At the r2SCAN level, Ti₃ON (No. 12) shows a K0 of 209 GPa.

According to r2SCAN, Ru2SiB2 (I4/mmm) has a K0 of 301 GPa.

According to r2SCAN+U, MnGe₂O₆ (No. 136) has a K0 of 251 GPa.

At the r2SCAN level, Lu₃SbO₇ (No. 63) shows a K0 of 175 GPa.

According to r2SCAN+rVV10, Y₃CaSe₄ (No. 139) has a K0 of 79 GPa.

According to r2SCAN, ScO₂ (No. 12) has a K0 of 191 GPa.

According to r2SCAN, NiLaSb (No. 194) has a K0 of 88 GPa.

According to r2SCAN+rVV10, ZnCdS₂ (No. 31) has a K0 of 71 GPa.

At the r2SCAN level, LaPd2In2 (P21/m) shows a K0 of 90 GPa.

According to r2SCAN+rVV10, In₂CdGeN₄ (No. 121) has a K0 of 154 GPa.

According to r2SCAN, Al₃ScN₄ (No. 31) has a K0 of 191 GPa.

At the r2SCAN+rVV10 level, SnZnTl₂S₄ (No. 121) shows a K0 of 36 GPa.